clean Ir(111) surface, C atom (in C6H5CoO; bonded to H, 2 C and Co; one of 5 alike) of the adsorbed product of the step CoCp(CO)2 → Co(C5H5)(CO)* + CO*, coverage 0.98 per nm²
functional: PBEsol ΔSCF on r²SCAN+rVV10 geometries
remark: its lab check passed, but had no case like this; the product may have lower forms
binding energy of the C 1s photoemission line (zero at the Fermi level, calibrated using one measured line): 284.13 eV

amorphous phase of InGaZnO4 (270 K/ps quench), O atom (neighbours Zn at 1.98 Å (which has 4 O), Zn at 1.99 Å (5 O), In at 2.04 Å (4 O), Zn at 2.18 Å (4 O); 3.21 Å from the defect) at an O vacancy (charge +2; the missing O was bonded to 2 In and 1 Ga; nearest metals Ga at 1.9 Å, In at 2.4 Å, In at 2.6 Å, Ga at 3.5 Å and Ga at 3.5 Å)
functional: r²SCAN with half a core hole
remark: such values missed their lab check; a learned potential made the glass
defect-induced shift of the same atom's O K-edge onset: -0.75 eV
defect-induced shift of the same atom's O K-edge absorption centroid: -0.19 eV

SiO2 (amorphous, OH surface density 4.1/nm²), etch step (*O)SiF3 + H2(g) → *OH + SiHF3(g) (H2 breaking the last Si-O back bond; once the site has reacted with 2 HF), at the Si that starts bonded to F at 1.56, F at 1.57, F at 1.57 and O at 1.60 Å, whose 1.60 Å bond breaks, 1.45 nm² cell
functional: rev-vdW-DF2//r²SCAN+rVV10
remark: not checked against measurements; a better way to the gas may need less; one patch of a glass that a learned potential made; one site of one small amorphous model; the surface is metastable, as it has a lower form
E_des of the gaseous product: 0.38 eV

β-Si3N4(0001) terminated with 6.0 NH2 and 6.0 NH groups per nm², reaction N-H* + SiH3(NSi2H6) → N-SiH2(NSi2H6)* + H2 (first ligand exchange), 1.50 nm² cell
functional: ωB97M-V//r²SCAN+rVV10
remark: r2SCAN+rVV10 missed its lab check on barriers
activation energy from the adsorbed state: 1.46 eV
energy of the transition state above the separated reactants: 0.91 eV
Eb,rev referenced to the adsorbed products: 1.64 eV

missing N atom near the interface of an Al2O3 film on GaN(0001), 6.2 Å into the GaN from interface 2, the N face, (000-1), of GaN against Al2O3, at a site bonded to 4 Ga
functional: TASK
remark: one site in one model; the same calculation in HSE06 missed its lab check
+1/0 CTL relative to the GaN VBM: 2.57 eV
0/-1 CTL relative to the GaN VBM: 2.66 eV

encounter complex for gas-phase conversion of SiH3N(CH3)2 and BCl3 into SiH2ClN(CH3)2 and BHCl2 by ligand exchange, singlet
functional: ωB97X-D3(BJ)
B-H bond distance (bond that forms during the reaction): 3.06 angstrom
Mayer bond order for the boron–hydrogen bond established in the course of the reaction: 0.00

AlCl2 adsorbate on Ru(0001)
functional: r²SCAN+rVV10//rev-vdW-DF2
remark: the same calculation in rev-vdW-DF2 missed its lab check; some starts fell apart, so it may be short-lived
formation energy relative to Al(s), HCl(g) and H2(g): -4.24 eV

NCCN(ads) → CCN(ads) + N(ads) on the Rh(211) surface
functional: rev-vdW-DF2
remark: this method missed its lab check
reaction barrier measured from the adsorbed reactant: 0.96 eV

cyclo[CH2CHCHCHCHCHCHCH] adsorbate on the Si-terminated PtSi(011) facet (axes b < a < c)
functional: rev-vdW-DF2
adsorbate net charge from Bader charge analysis: -1.17 e
adsorption-induced work function change at a coverage of one adsorbate per 1.58 nm²: -0.35 eV
highest-frequency harmonic mode of the adsorbate: 3058 cm^-1

alpha-alumina (space group R-3c), Fe-on-Al substitution, charge +1, spin 1, about C1 symmetry, nucleus: O with 1 Fe at 1.84 Å and 3 Al at 1.90 to 2.05 Å, 1.84 Å from the atom with the most spin
functional: PBEsol on HSE06 geometries
isotropic ¹⁷O hyperfine constant A_iso: -1.55 MHz
A_dip(¹⁷O) (A∥ = A_iso + 2A_dip): 5.23 MHz
¹⁷O quadrupole coupling constant: -4.06 MHz
N↑ − N↓ in the atom's Voronoi cell: 0.084 electrons

CaCu5-type LaCu5 (space group P6/mmm)
functional: r²SCAN+SOC + Boltzmann transport
remark: the same calculation in r2SCAN missed its lab check; the phonons aren't converged
electrical resistivity due to phonon scattering at 295 K, current along a: 34.4 μΩ-cm
ρc(295 K), phonon-limited: 15.4 μΩ-cm
direction-averaged phonon-limited resistivity at 295 K: 24.4 μΩ-cm

RuO4 on AlN(0001), top Al atoms three-quarters NH2-terminated and one-quarter NH3-terminated, coverage 1.00 per nm², intact
functional: r²SCAN+rVV10
remark: the gap nearly closes, so it's sensitive to the cell and method; the slab has an unscreened polarization field
Q_Bader(adsorbate), net: -0.20 e
ΔE_vac on adsorption: 0.54 eV

clean monoclinic HfO2(-111) substrate after SiH2 adsorption, coverage 0.76 per nm², intact
functional: r²SCAN+rVV10
remark: a bond of the surface opens
Q_Bader(adsorbate), net: 1.63 e
ΔE_vac on adsorption: -0.16 eV

W(110) with 8.0×10¹⁴ cm⁻² F adsorbed on the terrace, etch step *WOF + *F → WOF2(g) (the W is an adatom, and takes F from the terrace), 1.13 nm² cell
functional: RPBE//r²SCAN+rVV10
remark: not checked against measurements; a higher saddle may lie on the way; other bonds change too; the product is barely a minimum; the saddle may be that of another motion
reverse barrier height referenced to the adsorbed products: -0.03 eV

zinc-blende gallium arsenide, As on the Ga site, charge +1, spin 1/2, about Td symmetry, nucleus: Ga with 4 As at 2.45 to 2.46 Å, 6.13 Å from the atom with the most spin, mean of 12 alike
functional: hybrid DFT (HSE06)
remark: the isotropic part lacks core polarization
gallium-69 hyperfine parameter along the principal axis of weakest coupling: 19.4 MHz
⁶⁹Ga A-tensor eigenvalue of intermediate magnitude: 19.4 MHz
principal value of A(⁶⁹Ga) with the greatest magnitude: 22.4 MHz

aqueous-phase scission of the gallium–antimony bond in GaCl2(H2O)-SbH2 (a molecular model for GaSb) by H3PO4, 3 further explicit waters, etchant at 1 mol/L, direct path with no adduct
functional: LC-ωPBE-D3(BJ)/SMD//B3LYP-D4
remark: this method missed its lab check; includes the metal's uptake of water; the metal may hold too few waters
Gibbs free energy of the reactant complex relative to the separated reactants at 25 °C: 4.7 kJ mol⁻¹
ΔG(25 °C) for separated reactants → TS (Ga–Sb cleavage with Ga–O formation and 2 H transfers): 92.5 kJ mol⁻¹
free energy of the product complex with respect to the isolated reactants at 25 °C: -9.0 kJ mol⁻¹

interstitial hydrogen in amorphous indium gallium zinc oxide (In:Ga:Zn = 5:1:6), 162-atom sample no. 1, Fermi level at the conduction band minimum, against ½H2
functional: HISS
remark: a learned potential made the glass; not checked against measurements
lowest defect formation energy over all sites, charge state +1: -0.87 eV
formation energy E_f at the most favorable site for charge -1, with the -1 state restricted to the hydride: 0.70 eV

6-cation-layer brookite TiO2(100) slab in vacuum, indexed on a 9.2 × 5.4 × 5.1 Å cell, bare
functional: r²SCAN+rVV10
remark: not checked against measurements
cation interlayer distance d_1,2, counted from the surface and averaged over the two sides of the slab: 2.282 angstrom
cation interlayer distance d_2,3, counted from the surface and averaged over the two sides of the slab: 2.219 angstrom
cation interlayer distance d_3,4, counted from the surface and averaged over the two sides of the slab: 2.342 angstrom

Si(001)-(2×1), bare except at the reaction site, reaction In(CH3)2* → InCH3* + CH3* (decomposition of an adsorbed fragment; the group's CH3 moves to a surface Si atom that is three or more bonds from its site, and its In atom bonds to a surface Si atom that is two bonds from its site) at the two atoms of one dimer (Si-In(CH3)2 and Si-CH3), 2.36 nm² cell
functional: rev-vdW-DF2//r²SCAN+rVV10
remark: not checked against measurements; the path was followed in a higher electronic state; the surface rearranged as it relaxed
net energy change on reaction, ΔE: -1.21 eV

the aqueous cleavage of the Si-Ge bond of SiH2(GeH3)-GeH3 (a cluster model of SiGe) by OH⁻, 3 further explicit waters, etchant at 1 mol/L, associative path
functional: r²SCAN-D4/SMD//B3LYP-D4
remark: this method missed its lab check
Gibbs free energy of the reactant complex relative to the separated reactants at 25 °C: 28.8 kJ mol⁻¹
Gibbs free energy of the first transition state (Si-O bond formation) relative to the separated reactants at 25 °C: 51.5 kJ mol⁻¹
Gibbs energy change from the separated reactants to the first intermediate (adduct) at 25 °C: 25.9 kJ mol⁻¹
ΔG(separated reactants → Int2) at 25 °C, with the bond cleaved and a new substituent on the central atom: 18.3 kJ mol⁻¹
Gibbs energy ΔG of transition state 3 (hydrogen transfer step) with respect to infinitely separated reactants at 25 °C: 13.7 kJ mol⁻¹
free energy of the product complex with respect to the isolated reactants at 25 °C: -54.1 kJ mol⁻¹

gas-phase dissociative electron attachment e⁻ + SiH2(OEt)2 → SiH2(OEt) + OEt⁻
functional: B2GP-PLYP-D3(BJ)//ωB97X-D3(BJ)
remark: not checked against measurements
0 K thermochemical limit for the reaction: 3.40 eV

gas-phase dissociation SiMe2(OSiMe3)2 → CH3Si(O)(CH3)OSi(CH3)3 + SiMe3, parent molecule: octamethyltrisiloxane
functional: PBE0-D3(BJ)//ωB97X-D3(BJ)
remark: not checked against measurements
energy required to break the bond at T = 0 K: 5.65 eV

splitting of chemisorbed SiClI3 into adsorbed SiI3 and a chlorine adatom on Si-terminated NbSi2(10-12)
functional: rev-vdW-DF2
remark: this method missed its lab check; the path may rise further; only an estimate, as no saddle converged
reaction barrier measured from the adsorbed reactant: 0.13 eV
transition-state level on the energy profile, with the gas-phase reactant as zero: -0.72 eV

Σ33 (441)[1-10] symmetric tilt grain boundary in fcc Au
functional: PBEsol + Landauer transport
remark: the same calculation in r2SCAN missed its lab check
Sharvin-corrected specific resistance: 0.194 fΩ m²
average electron reflection coefficient: 14.7 %
G/A (Landauer): 0.7602 ×10¹⁵ S/m²